DFT results

According to r2SCAN-D4/SMD//B3LYP-D4 with no outer waters, the aqueous conversion of [RuOF4(H2O)] (octahedral, triplet) to [RuOF4] (square pyramidal, singlet) (reaction balanced with liquid water) (remark: not checked against measurements) has a ΔG° at 25 °C of 33.7 kJ mol⁻¹.
According to PBE0-D3(BJ)/SMD//B3LYP-D4 with no outer waters, the aqueous conversion of [CoF(H2O)5]⁺ (octahedral, quartet) to [CoF(H2O)4]⁺ (trigonal bipyramidal, quartet) (reaction balanced with liquid water) (remark: not checked against measurements) has a ΔG° at 25 °C of 12.0 kJ mol⁻¹.
According to LC-ωPBE-D3(BJ)/SMD//B3LYP-D4 with no outer waters, the aqueous conversion of [Hg(C6H5N3)(OH)(H2O)2]⁺ (distorted seesaw, singlet, ligand bound by 1 ring N, protonated at ring N) to [Hg(C6H5N3)(OH)(H2O)]⁺ (T-shaped, singlet, ligand bound by 1 ring N, protonated at ring N) (balanced by liquid water; ligand, in any protonation state: benzotriazole) (remark: not checked against measurements) has a ΔG° at 25 °C of -6.8 kJ mol⁻¹.
According to r2SCAN-D4/SMD//B3LYP-D4 with no outer waters, the aqueous conversion of [In(C2H4NO2)2(H2O)2]⁺ (octahedral, singlet, ligand bound by 2 amine N and 2 carboxyl O) to [In(C2H4NO2)2(H2O)3]⁺ (capped octahedral, singlet, ligand bound by 2 amine N and 2 carboxyl O) (balanced by liquid water; ligand, in any protonation state: glycinate) (remark: not checked against measurements) has a ΔG° at 25 °C of 16.2 kJ mol⁻¹.
According to r2SCAN-D4/SMD//B3LYP-D4 with no outer waters, the aqueous conversion of [CrO2F2] (tetrahedral, singlet) to [CrO2F2(H2O)] (square pyramidal, singlet) (balanced by liquid water) (remark: not checked against measurements) has a ΔG° at 25 °C of 8.3 kJ mol⁻¹.
At the PBE0-D3(BJ)/SMD//B3LYP-D4 with no outer waters level, the aqueous conversion of [Hf(C5H7O2)(OH)3(H2O)] (distorted octahedral, singlet, ligand bound by 2 carbonyl O) to [Hf(C5H7O2)(OH)3] (trigonal bipyramidal, singlet, ligand bound by 2 carbonyl O) (balanced by liquid water; ligand, in any protonation state: acetylacetonate) (remark: not checked against measurements) shows a ΔG° at 25 °C of 15.3 kJ mol⁻¹.
According to LC-ωPBE-D3(BJ)/SMD//B3LYP-D4 with no outer waters, the aqueous conversion of [Fe(OH)3(H2O)3] (distorted octahedral, sextet) to [Fe(OH)3(H2O)] (tetrahedral, sextet) (reaction balanced with liquid water) (remark: not checked against measurements) has a ΔG° at 25 °C of -29.6 kJ mol⁻¹.
According to ωB97M-V/SMD//B3LYP-D4 with 12 explicit outer waters and a learned potential's vibrations, the aqueous conversion of [Ce(C2H4O2)(OH)(H2O)7]³⁺ (capped square antiprismatic, singlet, ligand bound by 1 carboxyl O, protonated at carboxyl O) to [Ce(C2H3O2)(H2O)8]³⁺ (capped square antiprismatic, singlet, ligand bound by 1 carboxyl O) (balanced by liquid water; ligand, in any protonation state: acetate) (remark: not checked against measurements; unsure by about 10 kJ/mol) has a ΔG° at 25 °C of 21.0 kJ mol⁻¹.
At the PBE0-D3(BJ)/SMD//B3LYP-D4 with no outer waters level, the aqueous conversion of [Co(C2H3O2)2(H2O)4] (octahedral, quartet, ligand bound by 2 carboxyl O) to [Co(C2H3O2)2(H2O)2] (octahedral, quartet, ligand bound by 4 carboxyl O) (balanced by liquid water; ligand, in any protonation state: acetate) (remark: not checked against measurements) shows a ΔG° at 25 °C of -6.6 kJ mol⁻¹.
At the ωB97M-V/SMD//B3LYP-D4 with no outer waters level, the aqueous conversion of [Cu(NO3)(H2O)3] (tetrahedral, singlet, ligand bound by 1 O) to [Cu(NO3)(H2O)2] (T-shaped, singlet, ligand bound by 1 O) (balanced by liquid water; ligand, in any protonation state: nitrate) (remark: not checked against measurements) shows a ΔG° at 25 °C of -3.5 kJ mol⁻¹.
At the PBE0-D3(BJ)/SMD//B3LYP-D4 with no outer waters level, the aqueous conversion of [Fe(CH3N5)(OH)2(H2O)3]⁺ (distorted octahedral, sextet, ligand bound by 1 ring N, protonated at ring N) to [Fe(CH3N5)(OH)2(H2O)2]⁺ (square pyramidal, sextet, ligand bound by 1 ring N, protonated at ring N) (balanced by liquid water; ligand, in any protonation state: 5-aminotetrazolate) (remark: not checked against measurements) shows a ΔG° at 25 °C of 5.2 kJ mol⁻¹.
According to r2SCAN-D4/SMD//B3LYP-D4 with no outer waters, the aqueous conversion of [BF(OH)2] (trigonal planar, singlet) to [BF(OH)2(H2O)] (tetrahedral, singlet) (reaction balanced with liquid water) (remark: not checked against measurements) has a ΔG° at 25 °C of 23.6 kJ mol⁻¹.
According to ωB97M-V/SMD//B3LYP-D4 with 12 explicit outer waters and a learned potential's vibrations, the aqueous conversion of [Pb(NH2OH)2(H2O)4]²⁺ (octahedral, singlet, ligand bound by 1 O on N and 1 amine N, protonated at O on N and amine N) to [Pb(NH2OH)2(H2O)3]²⁺ (square pyramidal, singlet, ligand bound by 1 O on N and 1 amine N, protonated at O on N and amine N) (balanced by liquid water; ligand, in any protonation state: hydroxylamine) (remark: not checked against measurements; unsure by about 10 kJ/mol) has a ΔG° at 25 °C of 18.0 kJ mol⁻¹.
According to r2SCAN-D4/SMD//B3LYP-D4 with no outer waters, the aqueous conversion of [Zn(C3H10N2)(H2O)4]²⁺ (octahedral, singlet, ligand bound by 2 amine N) to [Zn(C3H10N2)(H2O)3]²⁺ (trigonal bipyramidal, singlet, ligand bound by 2 amine N) (balanced by liquid water; ligand, in any protonation state: 1,3-diaminopropane) (remark: not checked against measurements) has a ΔG° at 25 °C of 3.5 kJ mol⁻¹.
According to r2SCAN-D4/SMD//B3LYP-D4 with no outer waters, the aqueous conversion of [Ti(C2H4NO2)2(OH)2] (distorted octahedral, singlet, ligand bound by 2 amine N and 2 carboxyl O) to [TiO(C2H4NO2)2] (square pyramidal, singlet, ligand bound by 2 amine N and 2 carboxyl O) (balanced by liquid water; ligand, in any protonation state: glycinate) (remark: not checked against measurements) has a ΔG° at 25 °C of 32.3 kJ mol⁻¹.
At the LC-ωPBE-D3(BJ)/SMD//B3LYP-D4 with no outer waters level, the aqueous conversion of [Ti(C5HF6O2)(OH)3(H2O)] (distorted octahedral, singlet, ligand bound by 2 carbonyl O) to [TiO(C5HF6O2)(OH)(H2O)] (square pyramidal, singlet, ligand bound by 2 carbonyl O) (balanced by liquid water; ligand, in any protonation state: hexafluoroacetylacetonate) (remark: not checked against measurements) shows a ΔG° at 25 °C of 9.4 kJ mol⁻¹.
At the LC-ωPBE-D3(BJ)/SMD//B3LYP-D4 with no outer waters level, the aqueous conversion of [Zr(NH3)(OH)4(H2O)] (distorted octahedral, singlet) to [Zr(NH3)(OH)4] (trigonal bipyramidal, singlet) (balanced by liquid water) (remark: not checked against measurements) shows a ΔG° at 25 °C of 2.2 kJ mol⁻¹.
According to PBE0-D3(BJ)/SMD//B3LYP-D4 with no outer waters, the aqueous conversion of [Cu(C4H4NO2)(H2O)4]⁺ (square pyramidal, doublet, ligand bound by 1 amide N) to [Cu(C4H4NO2)(H2O)3]⁺ (square planar, doublet, ligand bound by 1 amide N) (balanced by liquid water; ligand, in any protonation state: succinimidate) (remark: not checked against measurements) has a ΔG° at 25 °C of 7.7 kJ mol⁻¹.
At the PBE0-D3(BJ)/SMD//B3LYP-D4 with no outer waters level, the aqueous conversion of [Ce(C2H4O2)(OH)(H2O)7]³⁺ (capped square antiprismatic, singlet, ligand bound by 1 carboxyl O, protonated at carboxyl O) to [Ce(C2H4O2)(OH)(H2O)6]³⁺ (square antiprismatic, singlet, ligand bound by 1 carboxyl O, protonated at carboxyl O) (balanced by liquid water; ligand, in any protonation state: acetate) (remark: not checked against measurements) shows a ΔG° at 25 °C of 2.1 kJ mol⁻¹.
At the ωB97M-V/SMD//B3LYP-D4 with 12 explicit outer waters and a learned potential's vibrations level, the aqueous conversion of [In(C2H3O3)(H2O)4]²⁺ (octahedral, singlet, ligand bound by 1 alcohol OH and 1 carboxyl O, protonated at coordinated alcohol O) to [In(C2H3O3)(H2O)5]²⁺ (octahedral, singlet, ligand bound by 1 carboxyl O, protonated at alcohol O) (balanced by liquid water; ligand, in any protonation state: glycolate) (remark: not checked against measurements; unsure by about 10 kJ/mol) shows a ΔG° at 25 °C of 7.0 kJ mol⁻¹.
At the PBE0-D3(BJ)/SMD//B3LYP-D4 with no outer waters level, the aqueous conversion of [ZnF(OH)(H2O)3] (trigonal bipyramidal, singlet) to [ZnF(OH)(H2O)4] (octahedral, singlet) (reaction balanced with liquid water) (remark: not checked against measurements) shows a ΔG° at 25 °C of 16.4 kJ mol⁻¹.
According to r2SCAN-D4/SMD//B3LYP-D4 with no outer waters, the aqueous conversion of [NbO(OH)(H2O)4]²⁺ (distorted octahedral, singlet) to [NbO(OH)(H2O)5]²⁺ (pentagonal bipyramidal, singlet) (balanced by liquid water) (remark: not checked against measurements) has a ΔG° at 25 °C of 10.2 kJ mol⁻¹.
According to LC-ωPBE-D3(BJ)/SMD//B3LYP-D4 with no outer waters, the aqueous conversion of [Ga(C2H7NO)(C2H8NO)(OH)(H2O)2]³⁺ (octahedral, singlet, ligand bound by 2 alcohol OH and 1 amine N, protonated at amine N and coordinated alcohol O ×2) to [Ga(C2H8NO)2(OH)2(H2O)2]³⁺ (octahedral, singlet, ligand bound by 2 alcohol OH, protonated at amine N ×2 and coordinated alcohol O ×2) (balanced by liquid water; ligand, in any protonation state: ethanolamine) (remark: not checked against measurements) has a ΔG° at 25 °C of 28.6 kJ mol⁻¹.
According to LC-ωPBE-D3(BJ)/SMD//B3LYP-D4 with no outer waters, the aqueous conversion of [Ru(C3H2O4)(H2O)4]⁺ (octahedral, doublet, ligand bound by 2 carboxyl O) to [Ru(C3H3O4)(OH)(H2O)4]⁺ (octahedral, doublet, ligand bound by 1 carboxyl O, protonated at carboxyl O) (balanced by liquid water; ligand, in any protonation state: malonate) (remark: not checked against measurements) has a ΔG° at 25 °C of 17.7 kJ mol⁻¹.
According to r2SCAN-D4/SMD//B3LYP-D4 with no outer waters, the aqueous conversion of [RuO(NH3)(H2O)4]²⁺ (octahedral, triplet) to [Ru(NH3)(OH)2(H2O)3]²⁺ (octahedral, singlet) (reaction balanced with liquid water) (remark: not checked against measurements) has a ΔG° at 25 °C of 24.7 kJ mol⁻¹.
At the PBE0-D3(BJ)/SMD//B3LYP-D4 with no outer waters level, the aqueous conversion of [Ce(C2O4)2(H2O)4]⁻ (dodecahedral, doublet, ligand bound by 4 carboxyl O) to [Ce(C2O4)2(H2O)2]⁻ (trigonal prismatic, doublet, ligand bound by 4 carboxyl O) (balanced by liquid water; ligand, in any protonation state: oxalate) (remark: not checked against measurements) shows a ΔG° at 25 °C of -0.5 kJ mol⁻¹.
According to r2SCAN-D4/SMD//B3LYP-D4 with no outer waters, the aqueous conversion of [ZnCl2(H2O)2] (tetrahedral, singlet) to [ZnCl2(H2O)4] (octahedral, singlet) (balanced by liquid water) (remark: not checked against measurements) has a ΔG° at 25 °C of 18.5 kJ mol⁻¹.
According to r2SCAN-D4/SMD//B3LYP-D4 with no outer waters, the aqueous conversion of [NbO(OH)2(H2O)3]⁺ (distorted octahedral, singlet) to [NbO(OH)2(H2O)2]⁺ (trigonal bipyramidal, singlet) (balanced by liquid water) (remark: not checked against measurements) has a ΔG° at 25 °C of 21.5 kJ mol⁻¹.
At the PBE0-D3(BJ)/SMD//B3LYP-D4 with no outer waters level, the aqueous conversion of [Mg(NH2OH)(OH)(H2O)4]⁺ (octahedral, singlet, ligand bound by 1 amine N, protonated at O on N) to [Mg(NH2OH)(OH)(H2O)3]⁺ (trigonal bipyramidal, singlet, ligand bound by 1 amine N, protonated at O on N) (balanced by liquid water; ligand, in any protonation state: hydroxylamine) (remark: not checked against measurements) shows a ΔG° at 25 °C of 17.3 kJ mol⁻¹.
At the ωB97M-V/SMD//B3LYP-D4 with no outer waters level, the aqueous conversion of [Ni(CH3S)(H2O)5]⁺ (octahedral, triplet, ligand bound by 1 thiol S) to [Ni(CH3S)(H2O)4]⁺ (trigonal bipyramidal, triplet, ligand bound by 1 thiol S) (balanced by liquid water; ligand, in any protonation state: methanethiolate) (remark: not checked against measurements) shows a ΔG° at 25 °C of 12.0 kJ mol⁻¹.
At the PBE0-D3(BJ)/SMD//B3LYP-D4 with no outer waters level, the aqueous conversion of [Ru(C3H2O4)2(H2O)2]⁻ (octahedral, doublet, ligand bound by 4 carboxyl O) to [Ru(C3H2O4)(C3H3O4)(OH)(H2O)2]⁻ (octahedral, doublet, ligand bound by 3 carboxyl O, protonated at carboxyl O) (balanced by liquid water; ligand, in any protonation state: malonate) (remark: not checked against measurements) shows a ΔG° at 25 °C of 24.8 kJ mol⁻¹.
At the PBE0-D3(BJ)/SMD//B3LYP-D4 with no outer waters level, the aqueous conversion of [TiO(C2H3O2)2(H2O)2] (distorted pentagonal bipyramidal, singlet, ligand bound by 4 carboxyl O) to [Ti(C2H3O2)2(OH)2] (octahedral, singlet, ligand bound by 4 carboxyl O) (balanced by liquid water; ligand, in any protonation state: acetate) (remark: not checked against measurements) shows a ΔG° at 25 °C of -2.9 kJ mol⁻¹.